DFT results

Task: estimate the DFT (PBEsol) result for a sheet of CdSeMoO6 (+0.5% biaxial strain in its plane).
Answer: ionization potential 8.45 eV

Q: What does EAM (force field) give for Ag3 Al5 Cu4 [Cmm2] (under an applied pressure of 5 GPa)?
A: The mean atomic volume is 15.1 Å³/atom.

Task: estimate the PBE+D3(BJ) result for Se1 Te1 W1 [Pm] ((001)-plane biaxial strain: +2%, cell clamped out of plane).
Answer: nearest-neighbor distance averaged over all atoms 2.652 Å, minimum first-shell distance around Te 2.710 Å and longest Te–neighbour distance in the first coordination sphere 2.840 Å

Task: estimate the vdW-DF-cx result for Zr2NbN3 [Immm].
Answer: E_f -1.95 eV atom⁻¹

Q: What does DFT (r2SCAN) give for 2H-AlP?
A: The c13 is 43.98 GPa, the c33 is 185.8 GPa, the c44 is 41.02 GPa, the ν_VRH is 0.267, the HV (empirical estimate) is 7.537 GPa and the longitudinal wave speed cL in a polycrystal is 8.194 km/s.
Experiment gives AlP (F-43m) a microindentation hardness of 5.5 GPa.

Task: estimate the PET-OMat-S (machine-learned potential) result for Al1 Sb1 V6 [Pm-3] (-1.5% (111) biaxial strain).
Answer: mean atomic volume 14.4 Å³/atom

Q: What does DFT (r2SCAN) give for Ge7 Pb5 [C2]?
A: The E_f is 0.26 eV atom⁻¹.

Task: estimate the PET-OMAD-S+D3(BJ) (machine-learned potential) result for S1 Se2 Te2 Zn5 [Imm2].
Answer: mean atomic volume 23.1 Å³/atom

Task: estimate the rev-vdW-DF2 result for Ca3SeTe2 [P-6m2].
Answer: mean atomic volume 30.4 Å³/atom

Task: estimate the DFT (PBEsol) result for Cd1 O8 Sc4 Zn1 [F-43m].
Answer: mean atomic volume 12.4 Å³/atom

Task: estimate the DFT (PBEsol) result for Ba1 Li1 P1 [P-6m2] (at the lattice parameters of LiBaAs).
Answer: nearest-neighbor distance averaged over all atoms 2.878 Å and mean distance d_avg of the 3 nearest atoms from the P site 2.594 Å

Q: What does DFT (PBE) give for WP2 [Cmc21] (-1.2% uniaxial strain along [100])?
A: The mean density of states in a window of roughly ±0.2 eV centred on EF is 0.170 states/eV per atom.

Q: What does DFT (PBE) give for AuLi5Cl6 [R3] (+2.4% uniaxial strain along [0001])?
A: The calculated band gap is 2.74 eV.

Task: estimate the PBE+D3(BJ) result for Nb2Mo2SSe7 [P3m1].
Answer: E_f -0.78 eV atom⁻¹

Q: What does DFT (PBEsol) give for Mn1 N2 O6 [Pa-3] (uniaxially strained by +1% along [111]) (remark: doubtful)?
A: The effective mass of electrons is 2.47 m_e.

Task: estimate the GFN1-xTB (tight binding) result for TiSi5N8 [I-4].
Answer: effective mass of electrons 3.92 m_e

Task: estimate the DFT (PBE) result for Pd6SiGe2 [P3] (+0.8% biaxial strain in the (0001) plane).
Answer: unit cell dimension a 6.737 Å, c-axis lattice parameter 3.483 Å, D_calc 9.847 g/cm3, nearest-neighbor distance averaged over all atoms 2.507 Å, minimum first-shell distance around Pd 2.454 Å and longest Pd–neighbour distance in the first coordination sphere 3.279 Å

Q: What does GFN1-xTB (tight binding) give for As1 Ga3 P2 [C2221]?
A: The energy relative to the ordered I-4m2 structure is -4.369 meV per atom.

Q: What does DFT (r2SCAN) give for Hf1 Nb1 Si8 Ti2 [Pm]?
A: The mean atomic volume is 14.9 Å³/atom.

Task: estimate the PBE+D3(BJ) result for VSnSe4 [P-3m1] (-1.5% uniaxial strain along [11-20]).
Answer: mean transverse normal strain 0.483 %

Q: What does PBE+U give for Cd1 Co1 O2 [Pbam]?
A: The largest single-site spin moment (m_max) is 2.610 μB.

Q: What does DFT (PBEsol) give for Al1 In2 P2 Sb1 [Imm2] (+0.75% (100) biaxial strain)?
A: The strain energy is 1.131 meV per atom and the mean in-plane stress (negative in compression) is 0.909 GPa.

Task: estimate the DFT (PBEsol) result for C1 P1 Ti1 W1 [P-6m2] (uniaxially strained by +1% along [0001]).
Answer: mean density of states in a window of roughly ±0.2 eV centred on EF 0.409 states/eV per atom, strain energy 0.961 meV per atom and uniaxial stress (+ tensile, − compressive) 2.563 GPa

Q: What does GW (G0W0@LDA) give for Cs2HgSe [Fm-3m]?
A: The calculated Eg^dir is 2.799 eV.

Task: estimate the DFT (PBEsol) result for Cr1 Ge1 Se1 Te1 [R3m].
Answer: D_calc 6.358 g/cm3, nearest-neighbor distance averaged over all atoms 2.722 Å, unit cell dimension a 3.942 Å, c-axis lattice parameter 19.28 Å and mean distance d_avg of the 3 nearest atoms from the Cr site 2.636 Å

Q: What does DFT (PBE) give for Cr1 O3 Pb1 [Pm-3m] (remark: not the ground state)?
A: The D_calc is 8.732 g/cm3, the nearest-neighbor distance averaged over all atoms is 2.101 Å, the unit cell dimension a is 3.880 Å and the mean distance d_avg of the 6 nearest atoms from the Cr site is 1.940 Å.
In the lab, it shows a = 4 Å (cubic perovskite, x-ray powder diffraction).

Task: estimate the DFT (LDA) result for ZrTiS4 [P-3m1] (-2.4% biaxial strain in the (0001) plane) (remark: without LO-TO splitting).
Answer: maximum zone-center phonon frequency (no LO-TO splitting) 395 1/cm

Q: What does DFT (PBEsol) give for an ultrathin sheet of Fe1 Se1 (remark: doubtful)?
A: The lowest zone-centre optic mode frequency (negative when imaginary) is 147.2 1/cm.

Q: What does vdW-DF give for MoPtSe4 [Cmmm] (remark: doubtful: it includes the strain energy of another functional's geometry)?
A: The E_f is -0.08 eV atom⁻¹.

Task: estimate the PET-OMat-S (machine-learned potential) result for B20 CoSi (-0.5% (001) biaxial strain).
Answer: strain energy 0.673 meV per atom and mean in-plane stress (negative in compression) -2.002 GPa

Q: What does SevenNet-0 (machine-learned potential) give for In3 Li5 O4 [C2/m] (remark: without LO-TO splitting)?
A: The maximum zone-center phonon frequency (no LO-TO splitting) is 871 1/cm.

Q: What does DFT (PBE) give for I1 Mg1 N3 Zr2 [P4/mmm]?
A: The mean density of states in a window of roughly ±0.2 eV centred on EF is 0.223 states/eV per atom.